Calculated properties

dehydrated amorphous SiO2 surface exposing strained silicon atoms and bearing 1.4 free OH groups per square nanometer, Si atom (bonded to 3 O and C) of intact adsorbed (3-aminopropyl)triethoxysilane, 0.69 nm⁻² coverage; r2SCAN ΔSCF on r2SCAN+rVV10 geometries (remark: its lab check passed, but had no case like this; one small patch, and a learned potential made the glass; the surface is metastable, as it has a lower form); core-level Si 2p3/2 binding energy (from the vacuum level of the adsorbate-free surface, calibrated to one measured line) 107.78 eV; core-level Si 2p3/2 binding-energy shift (relative to the substrate's own line) -1.03 eV; initial-state part of the Si 2p3/2 shift (relative to the substrate's own line) -0.86 eV; final-state (screening) part of the Si 2p3/2 shift (relative to the substrate's own line) -0.17 eV
Ta(NtBu)(NEt2)3 adsorbed on bare Pt(111), undissociated, 0.60 molecules/nm²; r2SCAN+rVV10; net Bader charge on the adsorbate 0.65 e; work function change on adsorption -1.59 eV
gaseous CuClBr, name: bromochlorocopper; G0W0@ωB97X-D3(BJ)//ωB97X-D3(BJ) (remark: not checked against measurements); binding energy of occupied level 13 (counted from the highest, with levels of like energy grouped) 13.9 eV; binding energy of occupied level 14 (counted from the highest, with levels of like energy grouped) 14.0 eV; binding energy of occupied level 15 (counted from the highest, with levels of like energy grouped) 14.4 eV; binding energy of occupied level 16 (counted from the highest, with levels of like energy grouped) 14.9 eV; binding energy of occupied level 17 (counted from the highest, with levels of like energy grouped) 15.0 eV; binding energy of occupied level 18 (counted from the highest, with levels of like energy grouped) 15.2 eV
bare RuO2(110), ordered monolayer of the thiol C12H26S (R-SH → RS* + H*, R = dodecyl, H* on a surface anion), 3.4 molecules per nm², 2 per cell; r2SCAN+rVV10 on rev-vdW-DF2 geometries (remark: not checked against measurements; r2SCAN+rVV10's magnetism here may be an artefact; without spin, though the layer may be magnetic); reaction energy per molecule (from the uncoated surface and the gas, negative if favourable) -3.16 eV
zinc-blende GaAs [F-43m], O on As's site next to S on As's site, charge +1, spin 1/2, about Cs symmetry, nucleus: As with 4 Ga at 2.44 to 2.48 Å, 2.48 Å from the atom with the most spin, mean of 2 alike; HSE (remark: this charge is never the stable one; the isotropic part lacks core polarization; in a test radical the isotropic part was over 25% off the all-electron value); principal ⁷⁵As hyperfine value (smallest in size) 89.3 MHz; principal ⁷⁵As hyperfine value (middle in size) 93.5 MHz; principal ⁷⁵As hyperfine value (largest in size) 178 MHz
cleavage of the Si–N bond by H3PO4 in water for the SiF3-N(CH3)SiH3 cluster model of SiCN, extra explicit waters: 3, etchant: 1 M, mechanism: associative; ωB97M-V/SMD//B3LYP-D4 (remark: this method missed its lab check; no saddle was found, so a constrained structure stands in for it); Gibbs energy of the fourth transition state relative to the separated reactants (Si-N breaks and H transfer, 25 °C) 12.2 kJ/mol
Ni(CH2CHCH2)2* → Ni(CH2CHCH2)* + CH2CHCH2* on Al-terminated NiAl(100); harmonic transition-state theory on RPBE//rev-vdW-DF2; log10 of the forward rate constant in s⁻¹ (200 °C) 13.0; log10 of the forward rate constant in s⁻¹ (300 °C) 13.1; log10 of the forward rate constant in s⁻¹ (400 °C) 13.1; log10 of the backward rate constant in s⁻¹ (300 °C, per site at unit coverages) 1.6; log10 of the reaction probability per collision from the gas (300 °C) 0.0
a-Hf0.5Zr0.5O2/a-SiO2 stack, O atom (bonded to 2 Zr at 2.02 to 2.06 Å and 1 Hf at 2.20 Å; 2.0 Å from the defect's centre; 3.5 Å into the amorphous Hf0.5Zr0.5O2 from the interface) at an O vacancy (charge 0; 2.7 Å into the amorphous Hf0.5Zr0.5O2 from the interface) in a stack; HSE (remark: one small model of the interface); intrinsic-atomic-orbital (IAO) charge of O (ground state) -0.74 e
SiF3 adsorbed on Si-terminated IrSi(011) (axes b < a < c) carrying 15.3 preadsorbed Si per nm², cell cross-section 1.57 nm^2; rev-vdW-DF2 (remark: the surface itself rearranges; the layer is metastable); shortest bond from adsorbate Si to surface Si 2.33 Å; longest F-Si bond length within the adsorbate 1.60 Å
LiF (100) surface, ligand transfer F* + B(NMe2)3 → NMe2* + BF(NMe2)2, which hands NMe2 to a top Li atom (originally bonded to 5 F), 1.18 nm^2 surface supercell; rev-vdW-DF2//r2SCAN+rVV10 (remark: r2SCAN+rVV10 missed its lab check on barriers; a lower path may exist; a surface atom is also pulled from its site; the product has a lower form; the saddle may be that of another motion); overall barrier (largest rise from any state to a later one, desorption included) 3.48 eV
uncoated beta-Mo2N(001), ordered monolayer of the carboxylic acid C19H38O2 (R-COOH → RCOO* + ½ H2, R = octadecyl), 5.54 molecules/nm², 1 per cell; rev-vdW-DF2 (remark: not checked against measurements; r2SCAN+rVV10's magnetism here may be an artefact); work function of the uncoated surface 4.13 eV
amorphous Ga2O3, Ga atom (bonded to 4 O; 2.03 Å from the defect) at an O vacancy (charge +2; the missing O was bonded to 3 Ga; nearest metals Ga at 1.6 Å, Ga at 2.0 Å, Ga at 2.1 Å, Ga at 3.6 Å and Ga at 3.6 Å); r²SCAN (remark: not checked against measurements; a learned potential made the glass; includes a lasting rearrangement of the glass; without the cell's charged background, about 0.2 eV higher per unit of positive charge; with the core hole its sign may differ); initial-state Ga 1s binding-energy shift (relative to its element's mean in the defect-free film) 0.20 eV; initial-state Ga 1s binding-energy shift (relative to the same atom without the defect) 0.28 eV
single layer of SnS-type SnSiSeTe with Si and Se in the upper sublayer and Sn and Te in the lower sublayer, zero-polarization structure, full cell relaxation; r²SCAN (remark: not checked against measurements; the gap closes away from the polar form, so it's sensitive to the k-mesh); energy relative to the polar form 409.98 meV per 4-atom cell
gaseous Mg(EtCp)F, name: (ethylcyclopentadienyl)fluoromagnesium; ωB97X-D3(BJ); Hirshfeld charge on the Mg atom 0.61 e; Hirshfeld charge on the ethylcyclopentadienyl ligand -0.16 e; Hirshfeld charge on the F atom -0.45 e
surface reaction (CH3)2NNH2(ads) → N(CH3)2(ads) + NH2(ads) on CH2CHCHCH2-covered Mo(110) (1.8 CH2CHCHCH2 per nm²), cell cross-section 1.12 nm^2; rev-vdW-DF2 (remark: this method missed its lab check on clean surfaces' barriers; the layer has a lower arrangement that the search missed; any barrier to entering the layer is left out); energy of the transition state relative to the gas-phase reactant -1.20 eV
reaction of Si(GeH3)2(OH)–GeH3 (model compound for SiGe) with HF and the H3O⁺ ion that cleaves the Si–Ge linkage in water, microsolvated by 3 additional H2O, c(preassociated etchant) = 1 mol/L, associative path; LC-ωPBE-D3(BJ)/SMD//B3LYP-D4 (remark: this method missed its lab check; the change with temperature is unreliable; ωB97M-V's barriers for Ge and SiGe are far above those from measured etch rates); log10 of the Eyring rate per bond in s⁻¹ (80 °C, 1 mol/L of preassociated etchant) -7.7
reaction ZrCp2Cl2* + H* → ZrCpCl2* + CpH* on Al-terminated D023-ZrAl3(110); harmonic transition-state theory on optB88-vdW//rev-vdW-DF2 (remark: the same calculation in rev-vdW-DF2 missed its lab check on barriers; a lower path, on which other bonds change too, may exist; only an estimate, as no saddle converged); log10 of the forward rate constant in s⁻¹ (200 °C, per site at unit coverages) -3.3; log10 of the forward rate constant in s⁻¹ (300 °C, per site at unit coverages) -0.5; log10 of the forward rate constant in s⁻¹ (400 °C, per site at unit coverages) 1.5; log10 of the backward rate constant in s⁻¹ (300 °C, per site at unit coverages) -1.8
amorphous Cu2Al3, melt-quenched; GGA-PBEsol (remark: a learned potential made the glass); typical distance from Cu to the nearest Cu 2.52 Å; typical distance from Cu to the nearest Al 2.46 Å; typical distance from Al to the nearest Al 2.71 Å
P on Si's site with added H near the interface of pseudomorphic Si0.5Ge0.5 on Si(001), 3.4 Å from interface 1 on the Si side; HSE (remark: one site in one model; this method missed its lab check); isotropic P-31 hyperfine coupling of the atom with the most spin (charge state +1) 379.6 MHz
atomic O on the Si-terminated C49-TiSi2(021) surface, axes a < c < b, 1.2 O atoms/nm², most stable site; rev-vdW-DF2 (remark: the real surface would probably be partly covered by its own adatoms); largest displacement of a host atom 0.33 Å; strain energy of the host lattice 0.40 eV
α-aluminum oxide [No. 167], Tc at the Al position (Tc_Al), charge 0, spin 1, about C1 symmetry, nucleus: O with 3 Al at 1.83 to 1.98 Å and 1 Tc at 2.00 Å, 2.0 Å from the atom with the most spin; HSE; isotropic ¹⁷O hyperfine coupling a -0.57 MHz; axial ¹⁷O hyperfine coupling b (A∥ = a + 2b) 3.10 MHz; quadrupole coupling eQVzz/h of ¹⁷O 2.73 MHz; field-gradient asymmetry η 0.53; net spin on the atom (in its Voronoi cell) 0.083 electrons; net p spin on the atom (in its PAW sphere) 0.035 electrons
amorphous In-Ga mixed oxide with a molar In-to-Ga ratio of 3:1, O atom (neighbours In at 2.14 Å (which has 5 O), In at 2.19 Å (6 O), In at 2.28 Å (6 O)), pristine, quenched model 6, 1 eV broadening, energies calibrated against the measured ZnO peak; r2SCAN with a full core hole (remark: not checked against measurements; a learned potential made the glass); peak cross-section of the O K-edge absorption (1st of 2 peaks) 1.07 Mb; peak cross-section of the O K-edge absorption (2nd of 2 peaks) 1.06 Mb
amorphous In2O3, O atom (bonded to 4 In; 2.98 Å from the defect) at an O vacancy (charge 0; the missing O was bonded to 4 In; nearest metals In at 1.9 Å, In at 2.1 Å, In at 2.3 Å, In at 2.8 Å and In at 3.9 Å); r²SCAN (remark: not checked against measurements; a learned potential made the glass; the structure isn't a minimum in HSE06; it may ionize in a larger cell; with the core hole its sign may differ); initial-state O 1s binding-energy shift (relative to its element's mean in the defect-free film) 0.64 eV; initial-state O 1s binding-energy shift (relative to the same atom without the defect) 0.18 eV
c-silicon, interstitial F neighboring Se on a lattice site (F_i–Se_Si), charge 0, spin 1/2, about Cs symmetry, nucleus: Si with 4 Si at 2.34 to 2.36 Å, 5.79 Å from the atom with the most spin, mean of 2 alike; HSE (remark: probably depends on the cell's size; sensitive to the k-mesh); net spin on the atom (in its Voronoi cell) 0.004 electrons; net s spin on the atom (in its PAW sphere) 0.002 electrons; net p spin on the atom (in its PAW sphere) 0.001 electrons
the reaction Rh(hfac)(CO)2* → Rh(CO)2* + hfac* on Rh(211) precovered with 10.1 H per nm², 1.78 nm² cell, hfac: hexafluoroacetylacetonate; RPBE//rev-vdW-DF2 (remark: the barrier may be far too high, as the path may not begin at the reactant's lowest pose; DFT didn't follow the whole path); energy of the transition state relative to the gas-phase reactant 0.86 eV
monoclinic zirconium dioxide [No. 14], C at the O position (C_O), O site, CN = 4 (Zr), d_avg = 2.21 Å, M = 1 μB (q = -1), 0 μB (q = -2); DD-r2SCAN (remark: one charge is never the lowest (negative U); such values missed their lab check); relaxation energy (charge -1, from the geometry of charge -2) 0.95 eV; Huang Rhys factor (charge -1, from the geometry of charge -2) 20; effective phonon energy (charge -1, along the -1/-2 configuration coordinate) 39 meV; relaxation energy (charge -2, from the geometry of charge -1) 0.96 eV; Huang Rhys factor (charge -2, from the geometry of charge -1) 20; effective phonon energy (charge -2, along the -1/-2 configuration coordinate) 41 meV
MoN (molybdenum mononitride) [No. 62], diffusion of interstitial F; r2SCAN+rVV10 on rescaled r2SCAN geometries (remark: not checked against measurements; the small cell strains the saddle, raising its energy); migration barrier for diffusion in three dimensions (without zero-point energy) 2.57 eV; migration barrier for diffusion in three dimensions (with zero-point energy from r2SCAN) 2.54 eV
amorphous In-Zn oxide (In:Zn = 1:3), O atom (of a hydroxyl; neighbours Zn at 1.94 Å (which has 4 O), In at 2.07 Å (6 O); H at 1.001 Å; 1.0 Å from the defect) at interstitial H (charge +1; as a hydroxyl; nearest metals Zn at 2.4 Å, Zn at 2.5 Å, In at 2.6 Å, In at 2.9 Å and Zn at 2.9 Å); LAK ΔSCF on r2SCAN geometries (remark: a learned potential made the glass; includes a lasting rearrangement of the glass; without the cell's charged background, about 0.2 eV higher per unit of positive charge); core-level O 1s binding-energy shift (relative to its element's mean in the defect-free film) 0.94 eV
gaseous RhCp(PMe3), name: (cyclopentadienyl)(trimethylphosphine)rhodium; G0W0@ωB97X-D3(BJ)//ωB97X-D3(BJ) (remark: not checked against measurements; a ground state's spin is unsure); binding energy of occupied level 19 (counted from the highest, with levels of like energy grouped) 13.8 eV; binding energy of occupied level 20 (counted from the highest, with levels of like energy grouped) 14.3 eV; binding energy of occupied level 21 (counted from the highest, with levels of like energy grouped) 15.0 eV; binding energy of occupied level 22 (counted from the highest, with levels of like energy grouped) 15.4 eV; binding energy of occupied level 23 (counted from the highest, with levels of like energy grouped) 17.0 eV; binding energy of occupied level 24 (counted from the highest, with levels of like energy grouped) 17.4 eV
clean (0001) surface of ruthenium, band of the skeletal bend at Ti bonded to three N and three Ru (one mode per cell) at the reacting site after the step Ti(NMe2)4 → Ti(NMe2)3* + NMe2*, supercell cross-section 1.0 nm²; GGA-PBEsol (remark: such values missed their lab check in r2SCAN+rVV10; the product may have lower forms); harmonic wavenumber 317 cm-1
BSG oxide with a 4:15 B-to-Si atomic ratio (simulation cell Si30B8O72), reaction Si-O + HCl → Si-Cl + H-O of one molecule with one Si-O bond, one site chosen for a low-lying TS, d(Si–O) = 1.62 Å, ∠Si–O–Si = 127°, 4 O on the attacked Si, 2 Si on the leaving O; PBE0-D3(BJ) on r2SCAN+rVV10 geometries (remark: the glass is a bond-switching model); calculated gap of the cell at Γ (before the molecule comes) 8.28 eV; calculated gap of the cell at Γ (with the molecule beside it, before it reacts) 8.13 eV; calculated gap of the cell at Γ (at the transition state) 7.02 eV; calculated gap of the cell at Γ (in the product) 7.97 eV
amorphous In-Zn mixed oxide with a molar In-to-Zn ratio of 2:1, O atom (of a hydroxyl; neighbours Zn at 1.93 Å (which has 4 O), Zn at 2.19 Å (5 O), In at 2.44 Å (6 O); H at 0.986 Å; 0.99 Å from the defect) at interstitial H (charge -1; as a hydroxyl; nearest metals Zn at 2.5 Å, Zn at 2.6 Å, In at 2.7 Å, In at 2.8 Å and In at 2.9 Å); HSE06 ΔSCF on r2SCAN geometries (remark: a learned potential made the glass; metals trap two of the electrons, and in HSE06 such forms are almost never as stable as charge +1; includes a lasting rearrangement of the glass; without the cell's charged background, about 0.2 eV higher per unit of positive charge); core-level O 1s binding-energy shift (relative to its element's mean in the defect-free film) 0.50 eV